Computed values

According to HSE06 on r2SCAN geometries, a Zn atom (neighbours O at 1.96, 2.02, 2.02 and 2.20 Å; nearest metal Zn at 2.81 Å; 2.32 Å from the defect) at an O vacancy (charge +1; the missing O was bonded to 2 In and 2 Zn; nearest metals In at 1.8 Å, Zn at 2.3 Å, Zn at 2.6 Å, In at 2.6 Å and Zn at 3.3 Å) in amorphous In-Zn oxide (In:Zn = 2:1) (remark: a learned potential made the glass; it may ionize in a larger cell; this form is never the stable one in HSE06) has a s-orbital spin population in the atom's PAW sphere of 0.003 electrons, a p-electron spin moment of the atom within its PAW sphere of 0.017 electrons and a d-projected spin population within the atomic PAW sphere of 0.022 electrons.
According to r2SCAN+rVV10, Sc-doped polar orthorhombic HfO2 (Pca2₁) with Sc on 6.25% of cation sites and charge-compensating vacancies on 1.56% of O sites ((001) film at +2% biaxial strain, one quasi-random Hf30Sc2O63 cell) (remark: not checked against measurements) has a lattice parameter a of 5.329 Å, a lattice constant b of 5.119 Å and a lattice constant c of 4.999 Å.